Calculated properties

tetragonal NaAg2CuI4 (P-42m) was studied in r2SCAN (remark: doubtful: the cell and its end members may not have kept one structure), where its energy of mixing from Na3CuI4 and Ag3CuI4 in the P-43m structure equals 5.028 meV/atom.